DFT results

one added water molecule (whole or as two hydroxyls) in amorphous In-Ga-Zn oxide (In:Ga:Zn = 4:2:3), at a site beside a void where it rests at charge 0 as two hydroxyls, with O bonded to Zn at 1.93 Å, Ga at 1.96 Å, and O bonded to Ga at 1.92 Å, Zn at 1.97 Å, In at 2.44 Å; r²SCAN (remark: a learned potential made the glass; not checked against measurements, and a related check on crystals missed; one site in one model); energy as two hydroxyls less that as the whole molecule: -0.79 eV
amorphous InGaZnO4 (cooled at 3 K/ps), O atom (bonded to 1 In, 1 Ga and 2 Zn; 3.02 Å from the defect) at an O vacancy holding one H (charge -1; as H on metal; the missing O was bonded to 1 In and 2 Ga; nearest metals Ga at 1.6 Å, In at 1.6 Å, Ga at 2.2 Å, In at 3.1 Å and Ga at 3.6 Å); HSE06 on r²SCAN geometries (remark: such values missed their lab check; a learned potential made the glass; metals trap two of the electrons, and in HSE06 such forms are almost never as stable as charge +1); quadrupole coupling C_Q of ¹⁷O: 3.59 MHz
reaction RuF₃(NH₂)(g) → RuF₂(NH₂)(g) + F(g); CCSD(T)//ωB97X-D3(BJ) (remark: not checked against measurements; a ground state's spin is unsure); bond dissociation energy at 0 K: 3.55 eV
reaction Al(iPr-amd)(CH3)* → Al(CH3)* + iPr-amd* on Cu(111), iPr-amd: N,N'-diisopropylacetamidinate; rev-vdW-DF2 (remark: the saddle has no imaginary mode on a rigid slab); Al-N distance in the transition state (breaking bond): 3.24 Å; net Bader charge on the adsorbate in the transition state: 0.45 e; zero-point correction to the forward barrier: -0.03 eV
gas-phase dissociative ionization e⁻ + Sn(OtBu) → Sn⁺ + OtBu + 2 e⁻; CCSD(T)//ωB97X-D3(BJ) (remark: not checked against measurements); thermochemical threshold energy at 0 K: 10.44 eV
gaseous RuOCl4, name: tetrachlorooxoruthenium; ωB97X-D3(BJ); Hirshfeld charge on the Ru atom: 0.69 e; Hirshfeld charge on the O atom: -0.12 e; Hirshfeld charge on each Cl atom: -0.14 e
RuCl(a) → Ru(a) + Cl(a) dissociation step on the Al-terminated RuAl(100) facet; harmonic transition-state theory on RPBE//rev-vdW-DF2; log10 of the forward rate constant in s⁻¹ (200 °C): 5.6; log10 of the forward rate constant in s⁻¹ (300 °C): 6.8; log10 of the forward rate constant in s⁻¹ (400 °C): 7.6; log10 of the backward rate constant in s⁻¹ (300 °C, per site at unit coverages): 7.2
hydroxylated α-cristobalite SiO₂(101) with 4.9 single silanols per nm², reaction O-AlMe(OiPr)* + O3 → O-Al(OiPr)(OOOMe)* (oxidant's insertion; following O-H* + AlMe2(OiPr) → O-AlMe(OiPr)* + CH4; the grafted Al is bonded to one O and one OH of the surface), lateral cell area of 1.63 nm²; r²SCAN+rVV10; zero-point correction to the activation barrier (from the adsorbed state): 0.00 eV; zero-point correction to the transition-state energy (relative to the separated reactants): 0.02 eV; zero-point correction to the adsorption energy before reaction: 0.03 eV; zero-point correction to the reaction energy (from the separated reactants to the product): 0.18 eV
Si (silicon), complex formed by interstitial hydrogen and interstitial carbon, charge +1, Cs symmetry, local vibrational mode: the 2nd highest of 7, a bend or wag of H across its bond to C; r²SCAN; harmonic wavenumber: 1073 cm-1; harmonic wavenumber (64-site cell, one k-point): 1087 cm-1; harmonic wavenumber (¹³C in place of ¹²C at the defect's C): 1071 cm-1
4H-SiC (P63mc), B on C's site next to P on C's site, in its lowest form at each charge; HSE (remark: not checked against measurements); relaxation volume (charge +1, Fermi level at the valence band top): 15.8 Å³; relaxation volume (charge +1, Fermi level at the conduction band bottom): 16.2 Å³; slope of the formation energy with tensile biaxial strain in the (001) plane (charge +1, Fermi level at the valence band top): -396 meV/%; slope of the formation energy with tensile strain under uniaxial stress along [100] (charge +1, Fermi level at the valence band top, minimum over orientations): -200 meV/%; slope of the formation energy with tensile strain under uniaxial stress along [100] (charge +1, Fermi level at the valence band top, maximum over orientations): -82 meV/%
gaseous 1-methoxy-2-methyl-2-propanol (Hmmp), O atom (bonded to 2 C), isolated gas-phase molecule; RPBE ΔSCF on r²SCAN+rVV10 geometries; core-level O 1s binding energy (from the vacuum level, calibrated to one measured line): 538.50 eV; core-level O 1s binding-energy shift (relative to O bonded to 2 H in gaseous H2O): -1.40 eV
gaseous ZnHF, name: fluorohydridozinc; ωB97M-V without VV10//ωB97X-D3(BJ); dipole moment: 2.20 D